[PET-MAD-S 1.6 (machine-learned potential)] C3 Nb2 Zr1 in No. 71, neutral interstitial nitrogen atom (N(i)), 30-atom supercell, referenced to the pure elements: defect formation energy = 2.79 eV
[DFT-r2SCAN] ordered BaCu2Sn0.5Ge1.5 in No. 115, neutral copper-on-germanium antisite defect (Cu(Ge)) (4-fold site), 30-atom supercell, referenced to the pure elements: defect formation energy = 0.59 eV